DFT results

1. bare (-111) surface of the monoclinic polymorph of HfO2, ordered monolayer of the phosphonic acid C11H25O4P (R-PO(OH)2 → RPO3H* + H*, R = 11-hydroxyundecyl, H* on a surface anion), packing density 2.29 molecules/nm², 1 per supercell: rev-vdW-DF2 (remark: not checked against measurements; protons moved, so the layer isn't quite the equation's product) reaction energy per molecule relative to the uncoated surface and gas-phase molecules (negative = favorable) -4.40 eV, monolayer formation energy per unit area from the uncoated surface and the gas (negative if favourable) -10.1 eV/nm²
2. monoclinic P21/c HfO2 with 3.12% anion-site N doping and 1.56% of O sites vacant for charge compensation, in its most stable orientation for a coherent match to the (001) plane of the polar polymorph under +2% biaxial strain, Hf32O61N2 supercell: r2SCAN+rVV10 (remark: not checked against measurements) shortest lattice parameter of the pseudocubic cell 5.120 Å, second-longest pseudocubic lattice parameter 5.122 Å, largest pseudocubic lattice parameter 5.332 Å
3. rhodium monosilicide (Pnma), Ni dopant on a Rh site: r2SCAN + defect scattering theory (remark: not checked against measurements; only the initial slope, as a whole at.% may add far less) Tr(Δρ_0)/(3c) (c → 0) 51.5 μΩ cm per at.%, residual resistivity increase per at.% of defects along [100], dilute limit 106 μΩ cm per at.%, residual resistivity increase per at.% of defects along [010], dilute limit 16.7 μΩ cm per at.%, specific residual resistivity along the c axis (dilute limit) 31.5 μΩ cm per at.%
4. monoclinic P21/c ZrO2 (001) film sandwiched between short-circuited W(110) electrodes, 8 cation planes thick, clamped to the polar phase's lattice, twofold axis a along the polar phase's long axis, bcc W strained to fit the film, abrupt single-domain model: PBEsol on r2SCAN+rVV10 geometries (remark: not checked against measurements) relative energy E_rel (reference: same electrode/film/electrode stack with a polar film) -19 meV per formula unit, part of the energy relative to the polar capacitor that comes from the two interfaces and the field 0.25 J/m²
5. adsorbate-free Ru (0001) facet, N atom (bonded to 2 C and Si, and to Ru of the surface; one of 3 alike) of intact adsorbed SiH(NMe2)3, adsorption density 0.99 nm⁻²: PBEsol ΔSCF on r2SCAN+rVV10 geometries (remark: not checked against measurements; at best metastable, as a reacted form is lower) N 1s binding energy shift with respect to N bound to 2 C and one Si in gaseous tris(dimethylamino)silane after addition of the adsorbate-free substrate's work function 1.03 eV
6. Cl-covered Si(100)-p(2×1) with all dimers doubly occupied (one Cl per dimer Si), Sn atom (in C4H12N2Sn; bonded to 2 N, and to 2 Cl of the surface) of reacted Sn(NMe2)4 (split into C4H12Cl2N2Sn (with Cl2 from the slab, with no bond to the surface) and 2 × C2H6N (on Si)), adsorption density 0.85 nm⁻²: HSE06 ΔSCF on r2SCAN+rVV10 geometries (remark: not checked against measurements; other products may be lower; less sure, as electrons probably drifted into a level that the hole pulls down) core-level Sn 3d5/2 binding-energy shift (relative to Sn bonded to 4 N in gaseous Sn(NMe2)4) 0.78 eV
7. glassy InGaZnO4, Zn atom (bonded to 4 O; 3.44 Å from the defect) at interstitial H (charge -1; as a hydroxyl; nearest metals Ga at 2.2 Å, Zn at 2.4 Å, Ga at 2.4 Å, In at 2.9 Å and Ga at 3.0 Å): HSE06 on r2SCAN geometries (remark: such values missed their lab check; a learned potential made the glass; metals trap two of the electrons, and in HSE06 such forms are almost never as stable as charge +1; includes a lasting rearrangement of the glass) ⁶⁷Zn quadrupolar coupling constant C_Q -19.7 MHz
8. elemental tantalum (Im-3m), stretched along [221], otherwise unconstrained: RPBE σ_true (tension, ε = 15%) 16.3 GPa, σ_true (tension, ε = 17.5%) 18.3 GPa, σ_true (tension, ε = 20%) 20.3 GPa
9. gas-phase dissociation Mg(thd)2 → Mg(thd) + thd, thd: 2,2,6,6-tetramethyl-3,5-heptanedionato: r2SCAN-D4//ωB97X-D3(BJ) (remark: not checked against measurements) dissociation energy at 0 K 5.39 eV
10. NbReSi (P-62m), r²SCAN geometry: r2SCAN + spin-orbit coupling areal ballistic conductance for transport normal to the (0001) plane 0.543 ×10¹⁵ S/m², areal ballistic conductance for transport normal to the (10-10) plane 0.298 ×10¹⁵ S/m², areal ballistic conductance for transport normal to the (11-20) plane 0.299 ×10¹⁵ S/m², areal ballistic conductance for transport normal to the (10-11) plane 0.498 ×10¹⁵ S/m²
11. monoclinic gallium sesquioxide, C-N pair (C_O–N_O), charge +3, on the O site with 3 Ga at 1.84 to 1.94 Å, atom: C with 1 N at 1.29 Å, 1 O at 1.38 Å and 1 Ga at 2.05 Å, part of the defect: r2SCAN ΔSCF (remark: such values missed their lab check; less sure, as charge may have moved towards the hole) C 1s XPS chemical shift vs. interstitial C (q = +4) -4.09 eV, final-state contribution to the C 1s core-level shift relative to interstitial C in charge state +4 -0.67 eV
12. the reaction Al(N(CH3)2)(acac)* → Al(acac)* + N(CH3)2* on Al-terminated θ-CuAl2(001), acac: acetylacetonate: harmonic transition-state theory on r2SCAN+rVV10//rev-vdW-DF2 (remark: the same calculation in rev-vdW-DF2 missed its lab check on barriers) log10 of the rate constant of the forward reaction in s⁻¹ at 200 °C 3.0, log10 of the rate constant of the forward reaction in s⁻¹ at 300 °C 4.8, log10 of the rate constant of the forward reaction in s⁻¹ at 400 °C 6.1
13. polar orthorhombic (Pca21) Hf0.5Zr0.5O2 with Er on 6.25% of the cation sites and compensating vacancies on 1.56% of the O sites, stress-free, one quasi-random Hf15Zr15Er2O63 cell, uniform polarization reversal with oxygen crossing the cation planes, through Pbcm: r2SCAN+rVV10 (remark: this method missed its lab check; real films switch at far lower fields) ideal coercive field from the steepest point of the switching energy profile, forward 17.4 MV/cm, intrinsic coercive field from the maximum slope of the switching path, backward 15.8 MV/cm
14. gas-phase conversion of ScBr3 to Sc(HCOO)Br2 via protonolysis by HCOOH with release of HBr: transition-state theory with Eckart tunneling on r2SCAN-D4//ωB97X-D3(BJ) (remark: the same calculation in ωB97M-V missed its lab check on rates; in ωB97M-V at 300 °C it's limited by collisions, so only an upper bound; overstated, as the saddle lies below the reactants) base-10 logarithm of the limiting high-pressure rate constant k_∞ in cm³ molecule⁻¹ s⁻¹ at 100 °C -9.5, base-10 logarithm of the limiting high-pressure rate constant k_∞ in cm³ molecule⁻¹ s⁻¹ at 200 °C -9.4, base-10 logarithm of the limiting high-pressure rate constant k_∞ in cm³ molecule⁻¹ s⁻¹ at 300 °C -9.4, base-10 logarithm of the limiting high-pressure rate constant k_∞ in cm³ molecule⁻¹ s⁻¹ at 400 °C -9.4
15. the gas-phase dissociative ionization e⁻ + RuF3(OH) → RuF3⁺ + OH + 2 e⁻: ωB97M-V//ωB97X-D3(BJ) (remark: not checked against measurements; a ground state's spin is unsure) thermochemical threshold at 0 K 13.24 eV
16. c-boron nitride, Y dopant on a B site: r2SCAN with HSE06 band edges + a polaron self-interaction correction (remark: not converged with the cell's size; less sure for a partly filled d or f shell; the host's gap may be too narrow) (+/0) defect level above the top of the valence band 0.63 eV, donor ionization energy (+/0) 5.16 eV
17. gallium mononitride, La dopant on a Ga site, neutral defect, directionally averaged: r2SCAN + T-matrix and Boltzmann transport (remark: this method missed its lab check) defect concentration n_d that lowers κ_L by 10% at 300 K 2.4e+18 cm^-3, defect concentration n_d that lowers κ_L by 50% at 300 K 5e+19 cm^-3
18. gas-phase dissociation GaF3(NHMe2)⁻ (in loosely held pieces) → GaF3⁻ + HNMe2: ωB97M-V//ωB97X-D3(BJ) (remark: not checked against measurements) D(0 K) 0.37 eV
19. amorphous SiO2 surface with an OH density of 4.1 nm⁻², reaction [C2H3O2]* + Hf(MeCp)2Me2 → Me* + [C2H3O2]Hf(MeCp)2Me (Hf(MeCp)2Me2 = dimethylbis(methylcyclopentadienyl)hafnium) at a full inhibitor layer of acetic acid (bound by AcOH + OH* → C2H3O2* + H2O; 3.4 per nm²), 1.45 nm² surface unit cell: ωB97M-V//r2SCAN+rVV10 (remark: not checked against measurements; one patch of a glass that a learned potential made; the separated products may be too high; the slab has a lower form) reaction energy between isolated reactants and isolated products -0.28 eV
20. AlH(N(CH3)2)2 on the Al/Sc-terminated Al3Sc(111) surface: detailed balance with unit sticking on RPBE//rev-vdW-DF2 (remark: the same calculation in rev-vdW-DF2 missed its lab check on binding energies) log10 of the rate constant for desorption in s⁻¹ at 200 °C 9.2, log10 of the rate constant for desorption in s⁻¹ at 300 °C 10.7, log10 of the rate constant for desorption in s⁻¹ at 400 °C 11.8
21. gas-phase reaction Zr(OtBu)4 + H2S → Zr(OtBu)3(SH) + tBuOH: PBE0-D3(BJ) (remark: not checked against measurements) heat of reaction at 298 K (ΔH, negative if exothermic) 31.9 kJ/mol, molar reaction entropy Δ_rS_m at 298 K and 1 bar 10 J/(mol K)
22. gas-phase dissociation MoCpCl(CO) → MoCpCl + CO: B2GP-PLYP-D3(BJ)//ωB97X-D3(BJ) (remark: not checked against measurements) dissociation energy at 0 K 1.46 eV
23. bare (111) face of copper, bis(ethylcyclopentadienyl)ruthenium adsorbed on a full inhibitor layer of benzotriazole (bound by benzotriazole → C6H4N3* + ½ H2; 4.7 per nm²), less one molecule per cell,, 1.48 nm² surface unit cell: transition-state theory on optB88-vdW//r2SCAN+rVV10 (remark: not checked against measurements; with estimated vibrations) Arrhenius activation energy of molecular desorption at 250 °C 0.67 eV, lg(k_des/s⁻¹), molecular desorption, T = 150 °C 10.3, lg(k_des/s⁻¹), molecular desorption, T = 250 °C 11.8, lg(k_des/s⁻¹), molecular desorption, T = 350 °C 12.8
24. O2 interstitial in amorphous In-Zn oxide with a cation ratio of In:Zn = 1:2, at a site beside a void where it rests at charge 0 as a triplet O2 molecule, with O bonded to In at 2.52 Å, In at 2.55 Å, and O bonded to Zn at 2.49 Å, Fermi level at the conduction band minimum, against O2 gas: HSE06 (relaxed in HSE06) (remark: a learned potential made the glass; not checked against measurements, and a related check on crystals missed; without dispersion; one site in one model; includes a lasting rearrangement of the glass) E_f (q = -2) 0.23 eV